Crystal & Case & Theory & Remark & E_removal (easiest site found, any ligands from the surface) [eV] \\
\hline
initially bare 4H-SiC(11-20) after adsorption of 0.9 HBr per nm² & removal of one surface atom as SiBr(g), 1.07 nm² slab cell & RPBE//r2SCAN+rVV10 & not checked against measurements; an upper bound & 7.16 \\
Ir(111) surface carrying 23.6 adsorbed oxygen atoms per nm², with no termination before adsorption & removal of one surface atom as IrO3(g), 0.76 nm² slab cell & r2SCAN+rVV10 & not checked against measurements; a rebuilt layer, which a real surface needn't reach; an upper bound; r2SCAN+rVV10's magnetism here may be an artefact & 5.06 \\
initially bare Pd(111), after adsorbing 11.4 Cl per nm² & removal of one surface atom as Pd(g), 0.79 nm² cell & RPBE//r2SCAN+rVV10 & not checked against measurements; a rebuilt layer, which a real surface needn't reach; an upper bound; its electronic state is in doubt; r2SCAN+rVV10's magnetism here may be an artefact & 2.96 \\
Ge(100)-(2×1), with one H on each dimer atom, after replacing 6.3 H per nm² by Br & removal of one surface atom as GeBr(g), 1.28 nm² cell & rev-vdW-DF2//r2SCAN+rVV10 & not checked against measurements; an upper bound & 3.96 \\